When an O atom (bonded to 1 Ga and 2 Zn at 1.86 to 1.99 Å) in amorphous multicomponent oxide with In, Ga and Zn cations in a mole ratio of 1:3:6 (quenched structure 2, no defects) is calculated with LAK on r²SCAN geometries (remark: such values missed their lab check; a learned potential made the glass), the NQCC C_Q for ¹⁷O is 4.06 MHz.
We ran r²SCAN+rVV10 on a freestanding (111)-oriented film of cubic HfO<sub>2</sub> (P-43m, 5 cation layers thick) (at +1.5% biaxial strain, bare, held to its symmetry) (remark: not checked against measurements; keeps its phase only while its symmetry is held) and found that its average bond length in cation layer 1 from the positive polar surface is 2.170 angstrom, its average bond length in cation layer 2 from the positive polar surface is 2.163 angstrom, its average bond length in cation layer 3 from the positive polar surface is 2.168 angstrom, its average bond length in cation layer 4 from the positive polar surface is 2.165 angstrom and its average bond length in cation layer 5 from the positive polar surface is 2.171 angstrom.
We ran ωB97M-V//ωB97X-D3(BJ) on bond scission in a free Ag(OH) molecule yielding Ag and OH (remark: not checked against measurements) and found that its D_0 is 2.45 eV.
We ran r²SCAN ΔSCF on r²SCAN+rVV10 geometries on a C atom (bonded to 3 H and C) of intact adsorbed EtOH on bare C54-TiSi2(001) (coverage 0.64 per nm²) (remark: its lab check passed, but had no case like this; the thin slab distorts; the surface is metastable, as it has a lower form; the hole is probably overscreened in this small cell) and found that its BE(C 1s) relative to the Fermi edge with single-line experimental calibration is 286.18 eV.
When SiHCl3 adsorbed on Mo(110) is calculated with r²SCAN+rVV10//rev-vdW-DF2 (remark: the same calculation in rev-vdW-DF2 missed its lab check; some starts fell apart, so it may be short-lived), the energy of adsorption (negative = exothermic) is -0.75 eV and the reaction energy to form it from the gases HCl, SiH<sub>4</sub> and H<sub>2</sub> is -3.28 eV.
We ran ωB97M-V/SMD//B3LYP-D4 on the HF-assisted hydrolysis of the Ge–F bond of [GeF<sub>4</sub>-F]⁻ in aqueous solution (with 3 extra explicit water molecules and 1 M etchant, via an associative route) (remark: this method missed its lab check) and found that its electronic energy change on forming the reactant complex from the isolated reactants is -33.9 kJ mol⁻¹, its electronic energy change from the separated reactants to the first transition state (forming the Ge-O bond) is -24.0 kJ mol⁻¹, its electronic energy of the adduct intermediate relative to the separated reactants is -85.2 kJ mol⁻¹, its electronic energy change from the separated reactants to the second transition state, in which the Ge–F bond is cleaved and 4 H transfers take place is -12.7 kJ mol⁻¹ and its product complex (PC) electronic energy relative to infinitely separated reactants is -29.7 kJ mol⁻¹.
We ran ωB97M-V/SMD//B3LYP-D4 on the transition state in the aqueous cleavage of the Si-O bond of Si(OSiH3)2(SiH3)-OSiH3 (a cluster model of silicon's native oxide) by water (helped by H3PO4) (3 further explicit waters, etchant at 1 mol/L, direct path with no adduct; at this point: Si-O forms, Si-O breaks and 3 H transfers) and found that its Wiberg bond index (WBI) for the Si-O bond to the departing group is 0.41, its IAO-derived charge of the silicon center is 1.47 e, its IAO charge on the leaving O is -0.88 e and its Si-O Wiberg bond order (forming bond) is 0.37.
When a-Al<sub>2</sub>O<sub>3</sub>/a-In<sub>3</sub>GaZn<sub>2</sub>O<sub>8</sub> interface with a nearby oxygen vacancy (0.4 Å into the amorphous Al2O3 from interface 1, total charge 0, reaction: the O vacancy + H2 → 2 H on its cations) is calculated with r²SCAN+rVV10 (remark: one path at one site in one model; may include a change elsewhere in the stack; not checked against measurements), the final-state energy on the reaction path, measured from the unreacted neutral site and isolated H<sub>2</sub> is -0.81 eV.
When one W atom on free-standing pristine monolayer 1H-MoSe2 is calculated with rev-vdW-DF2 on r²SCAN+rVV10 geometries (remark: the same calculation in r2SCAN+rVV10 missed its lab check; the top is a crossing of two electronic states), the ΔE<sub>TS</sub> for atom permeation, referenced to the gas-phase atom is -1.68 eV.
When single Cs atom on S-deficient freestanding monolayer 1H-MoS<sub>2</sub>, one S atom removed from the top surface is calculated with RPBE on r²SCAN+rVV10 geometries (remark: the same calculation in r2SCAN+rVV10 missed its lab check), the adsorption energy at the most stable site, relative to the isolated atom (positive = bound) is 2.37 eV, the ΔE<sub>TS</sub> for atom permeation, referenced to the gas-phase atom is 9.70 eV, the energy of the most strongly bound site measured from the adatom state on the pristine sheet is -0.99 eV and the transition-state energy of through-layer migration, adatom on the pristine layer as reference is 11.08 eV.
When vanadium (V, which isn't a vacancy) on Ta's site in Ta (space group Im-3m) is calculated with DFT (PBEsol) (remark: this method missed its lab check), the diagonal component of the isotropic elastic dipole tensor, P<sub>11</sub> = P<sub>22</sub> = P<sub>33</sub> (positive for lattice expansion) is -5.4 eV.
We ran transition-state theory on r²SCAN+rVV10 on the reaction Ga (adatom) + In (top layer) → Ga (top layer) + In (adatom) (an adatom's exchange into the top layer) on clean (110) surface of InP (slab model with a 1.47 nm² lateral cell) (remark: not checked against measurements) and found that its log10[k(400 °C)/s⁻¹] is 4.6, its log10[k(550 °C)/s⁻¹] is 6.0 and its log10[k(700 °C)/s⁻¹] is 7.0.
When the reaction Al(CH3CH(CH2)CH3)(N(CH3)2)* → Al(N(CH3)2)* + CH3CH(CH2)CH3* on Al/Sc-terminated Al3Sc(111) is calculated with optB88-vdW//rev-vdW-DF2 (remark: the same calculation in rev-vdW-DF2 missed its lab check; the barrier may be too low, as DFT didn't follow the whole path), the energy barrier for the surface reaction from the adsorbed initial state is 1.42 eV.
We ran r²SCAN+rVV10 on hexagonal wurtzite Al<sub>0.67</sub>Sc<sub>0.33</sub>N having Zn on 12.5% of its cation sites and compensating vacancies on 4.17% of its N sites (no applied stress, one SQS realization with cell contents Al<sub>26</sub>Sc<sub>16</sub>Zn<sub>6</sub>N<sub>46</sub>) (remark: this method missed its lab check) and found that its electronic dielectric constant in the basal plane is 5.27 and its ε<sub>zz</sub>^∞ (z ∥ c) is 5.63.
We ran r2SCAN meta-GGA on interstitial Sc in amorphous Al<sub>2</sub>O<sub>3</sub> (in the +3 charge state, mean over the most stable site of each cell) (remark: this method missed its lab check; a learned potential made the glass) and found that its distance from Sc to its nearest neighbor is 1.99 angstrom.
When a Ga atom (with a share of the trapped electrons; neighbours O at 1.86, 1.88 and 1.97 Å; nearest metal Zn at 2.32 Å; 2.62 Å from the defect) at an O vacancy holding one H (charge -1; as H on metal; the missing O was bonded to 1 Ga and 2 Zn; nearest metals Zn at 1.9 Å, Ga at 2.0 Å, Zn at 2.1 Å, Ga at 2.6 Å and Zn at 2.9 Å) in glassy InGaZnO<sub>4</sub> is calculated with LAK ΔSCF on r²SCAN geometries (remark: not checked against measurements; a learned potential made the glass; metals trap two of the electrons, and in HSE06 such forms are almost never as stable as charge +1; includes a lasting rearrangement of the glass; without the cell's charged background, about 0.2 eV higher per unit of positive charge), the Ga 2p core-level shift (CLS) from the mean Ga binding energy in the pristine film is -0.46 eV.
We ran ωB97M-V//r²SCAN+rVV10 on the reaction Hf(NMe2)2* + 2 F* → Hf vacancy + HfF2(NMe2)2(g) at a top Hf atom (originally bonded to 6 F) on amorphous-state HfF<sub>4</sub> (periodic surface cell, 1.39 nm² in area) (remark: not checked against measurements; one site of one small amorphous model) and found that its energy cost of releasing the etch product from the surface into the gas phase is 3.38 eV.
When an undercoordinated Si atom (two bonds to O, one to Si, one dangling) near the boundary between SiO<sub>2</sub> and the (110) surface of Si<sub>0.75</sub>Ge<sub>0.25</sub> strained to a Si substrate (1.4 Å into the amorphous SiO2 from interface 1, total charge 0, reaction: Si• + H2O → Si-OH + H) is calculated with RPBE (remark: one path at one site in one model; the released atom ends up bonded, not free; an end point may not be fully relaxed; the path dips below its start; not checked against measurements), the reaction energy, ΔE is -0.53 eV.
When V_O near the interface of orthorhombic Hf<sub>0.5</sub>Zr<sub>0.5</sub>O<sub>2</sub> with its (100) face on amorphous SiO<sub>2</sub> (1.9 Å deep in the a-SiO<sub>2</sub> layer measured from interface 1, bonded to 2 Si) is calculated with TASK (remark: one site in one model; a metastable level in HSE06; the defect moves or rebonds away from this site; a nearby site is lower; a lower state of another sort isn't counted; not converged with the cell's size; the same calculation in HSE06 missed its lab check), the position of the +2/+1 level above the valence-band top of orthorhombic Hf<sub>0.5</sub>Zr<sub>0.5</sub>O<sub>2</sub> is 3.76 eV.
We ran a collision-limit estimate on ωB97M-V//PBE0-D3(BJ) on the gas-phase reaction TeH(NMe2) → TeH + NMe2 (remark: not checked against measurements; spin-orbit coupling is treated only roughly) and found that its log10(k∞,max/s⁻¹) at 200 °C is 0.4, its log10(k∞,max/s⁻¹) at 300 °C is 3.4 and its log10(k∞,max/s⁻¹) at 400 °C is 5.5.
We ran DFT (PBEsol) on Ca and Zr co-doped wurtzite AlN (16.7% and 16.7% of cation sites, respectively) ((0001) film, +2% biaxial strain, one Al<sub>32</sub>Ca<sub>8</sub>Zr<sub>8</sub>N<sub>48</sub> SQS, single-domain) (remark: the same calculation in r2SCAN+rVV10 missed its lab check) and found that its substrate-clamped piezoelectric constant d<sub>33</sub>,f in the out-of-plane direction is 14.89 pm/V.
We ran HSE06 hybrid DFT on N on C's site next to Si on C's site in C (space group Fd-3m) (in its lowest form at each charge) and found that its minimum eigenvalue of the elastic dipole tensor P(q = +1), electron chemical potential at the VBM (positive for a defect that expands the host) is 22.2 eV, its intermediate principal double-force moment of the defect (elastic dipole, positive = expansive), charge +1, Fermi level at the top of the valence band is 25.2 eV and its largest principal value of the elastic dipole tensor in charge state +1 with the Fermi level at the VBM (positive for lattice expansion) is 25.2 eV.
When nitrogen in an interstitial position in ordered Hf<sub>0.5</sub>Zr<sub>0.5</sub>O<sub>2</sub> (space group Pc) (polar orthorhombic phase, alternating Hf/Zr (001) layers, charge state +1) is calculated with r2SCAN meta-GGA, the O Bader charge (mean of 3 atoms, 2.9 Å from defect centre) is -1.34 e, the q<sub>Bader</sub>(O) for one atom 3.0 Å from the defect center is -1.35 e, the q<sub>Bader</sub>(Hf) for one atom 3.1 Å from the defect center is 2.66 e, the Zr Bader charge (mean of 2 atoms, 3.2 Å from defect centre) is 2.66 e, the q<sub>Bader</sub>(O) for one atom 3.3 Å from the defect center is -1.31 e and the q<sub>Bader</sub>(O) for one atom 3.4 Å from the defect center is -1.33 e.
When fluorine incorporated on the oxygen sublattice in α-Ga<sub>2</sub>O<sub>3</sub> (space group R-3c) (Δμ<sub>i</sub> = 0 for all elements, relative to the elemental phases) is calculated with r²SCAN with HSE06 band edges (remark: not checked against measurements), the formation energy ΔE<sub>f</sub> with the Fermi level at the center of the bandgap is -1.34 eV and the most stable charge state with the Fermi level at midgap is 1 e.
When a Cl atom (bonded to Hf) of intact adsorbed HfCl4 on bare β-Si3N4(0001) (coverage 0.67 per nm²) is calculated with r²SCAN ΔSCF on r²SCAN+rVV10 geometries (remark: not checked against measurements; the surface is metastable, as it has a lower form; partly dissociated, with a bond stretched by over 18%), the Cl 2p3/2 binding energy shift relative to Cl bonded to Hf in gas-phase HfCl<sub>4</sub> is -2.36 eV, the Cl 2p3/2 CLS in the initial-state approximation, relative to Cl bonded to Hf in isolated HfCl<sub>4</sub> molecules is -1.09 eV and the Cl 2p3/2 final-state shift (screening part only) vs. Hf-bonded Cl in HfCl<sub>4</sub>(g) is -1.27 eV.
We ran rev-vdW-DF2 on Pd adatom on a freestanding 1T-phase PtSe<sub>2</sub> monolayer (remark: not checked against measurements) and found that its binding energy of the free neutral atom to the sheet (positive if bound) is 2.44 eV.
When subsurface oxygen occupying an interstitial position in Al-terminated Al<sub>3</sub>Ti(110) (1.4 × 10¹⁴ O atoms/cm², most stable position down to a depth of 2.15 Å) is calculated with rev-vdW-DF2, the O vib. freq. (fixed host, min. of 3 modes) is 251 1/cm, the frequency ν of the second stiffest of the three localized O modes with the host held fixed is 376 1/cm and the O local vibrational mode (LVM) frequency, highest of three, host frozen is 466 1/cm.
When complex formation in aqueous solution according to [Cu(H<sub>2</sub>O)<sub>4</sub>]⁺ + C<sub>3</sub>H<sub>10</sub>N<sub>2</sub> ⇄ [Cu(C<sub>3</sub>H<sub>10</sub>N<sub>2</sub>)(H<sub>2</sub>O)]⁺ + 3 H<sub>2</sub>O (ligand, in any protonation state: 1,3-diaminopropane) is calculated with r²SCAN-D4/SMD//B3LYP-D4 with no outer waters (remark: the same calculation in ωB97M-V/SMD missed its lab check; the method's mean absolute error on like measurements is 8.8 log units), the base-10 logarithm of the binding constant K at 25 °C is 13.3.
We ran DD-RSH-CAM on La on Al's site in α-AlF3 (space group R-3c) and found that its zero-phonon energy for electron capture at a centre of charge +1 is 11.70 eV, its lattice reorganization energy λ (e⁻ capture, initial q = +1) is 3.90 eV, its photoluminescence peak energy for radiative recombination of a conduction-band electron with the defect in charge state +1 is 7.80 eV and its full width at half maximum of the emission band at room temperature for electron capture at charge +1 is 1.14 eV.
When AlB2-type ScB<sub>2</sub> (r²SCAN geometry) is calculated with PBEsol + Boltzmann transport with a constant mean free path (remark: the same calculation in r2SCAN missed its lab check), the effective carrier density derived from the magnitude of the averaged Hall coefficient at 295 K is 66.5 ×10²² cm⁻³ and the Hall mobility μ<sub>H</sub> at 295 K per nanometer of mean free path is 0.0957 cm²/(V s).
When an O atom (neighbours Ga at 1.83 Å (which has 4 O), Zn at 1.92 Å (4 O), Zn at 1.98 Å (4 O)) in amorphous In-Ga-Zn oxide (In:Ga:Zn = 1:1:4) (defect-free, quenched sample 2, 1 eV broadening, energy scale calibrated to ZnO's measured peak) is calculated with LAK with a full core hole on r²SCAN geometries (remark: such values missed their lab check; a learned potential made the glass), the O K-edge absorption onset at a cross section of 0.25 Mb is 532.24 eV, the centroid energy of the O K-edge absorption spectrum between 528 and 548 eV is 538.41 eV, the O K-edge XAS peak position (1st of 2 peaks) is 534.4 eV and the O K-edge NEXAFS peak energy (2nd peak out of 2) is 536.9 eV.
When a Zn atom (bonded to 4 O at 1.93 to 2.02 Å; 7.0 Å into the amorphous In3GaZn2O8 from the interface) in a stack of a-HfO<sub>2</sub> on a-In<sub>3</sub>GaZn<sub>2</sub>O<sub>8</sub> is calculated with r²SCAN ΔSCF on HSE06 geometries (remark: atoms' shifts narrowly missed their lab check; one small model of the interface), the core-level shift (CLS) of Zn 2p from its mean binding energy at interior sites of the amorphous In<sub>3</sub>GaZn<sub>2</sub>O<sub>8</sub> is 0.03 eV.